Computed values

crystal & system & method & N-H bond distance [Å] & N-C bond distance [Å] & N–Ru bond length to the surface [Å] & vertical distance above the highest heavy atom of the adsorbate-free surface [Å] \\
\hline
Ru(0001) surface with a 1/4 ML p(2×2) oxygen adlayer in hcp hollow sites & N atom (bonded to 2 H and C, and to Ru of the surface) of intact adsorbed MeNH2, surface coverage 0.99 nm⁻² & r2SCAN+rVV10 & 1.02 & 1.48 & 2.21 & 1.0 \\